First-principles data

formula & symmetry & theory & result \\
\hline
B$_3$AlSb$_4$ & Pm & PET-OMat-S+D3(BJ) (machine-learned potential) & frequency of the lowest Γ-point optical mode (negative values denote imaginary frequencies) 44.70 cm⁻¹ \\
BaSrAuBi & F-43m & PET-MAD-S 1.6 (machine-learned potential) & longitudinal wave velocity of the polycrystalline aggregate 2.540 km/s; v$_t$ (polycrystal) 1.296 km/s; Debye temperature from elastic constants 133.1 K \\
W$_3$Nb$_2$MoRu$_3$Ni$_3$ & P-1 & r2SCAN & volume 14.2 Å³ per atom \\
Mg$_2$Cd$_2$ZnTe$_5$ & I-4m2 & PET-MAD-S 1.6 (machine-learned potential) & elastic stiffness constant C$_{44}$ 19.90 GPa; isotropic Poisson ratio (VRH) 0.332; longitudinal wave velocity of the polycrystalline aggregate 3.429 km/s; v$_t$ (polycrystal) 1.719 km/s; Debye temperature from elastic constants 178.7 K \\